1. SnNbS2Se2 (space group P2/m), substitutional N impurity at the S site (N(S)), 1 out of 8: PBE+D3(BJ) unit-cell parameter a 5.830 angstrom, b lattice parameter 3.553 angstrom, length of lattice vector c 6.478 angstrom, average bond length at the dopant site (3 nearest neighbors) 2.105 angstrom, volumetric strain based on volume per atom -0.926 %